Simulation summary

PBEsol on HSE06 geometries gives oxygen at the nitrogen position adjacent to carbon at the boron position in cubic BN [No. 216] (charge -1, spin 1/2, about Cs symmetry, nucleus: B with 1 O at 1.52 Å, 2 N at 1.57 Å and 1 C at 1.58 Å, 1.58 Å from the atom with the most spin) an isotropic ¹¹B hyperfine coupling a of -9.85 MHz, an axial ¹¹B hyperfine coupling b (A∥ = a + 2b) of -1.51 MHz, a quadrupole coupling eQVzz/h of ¹¹B of -1.61 MHz and a net spin on the atom (in its Voronoi cell) of 0.000 electrons.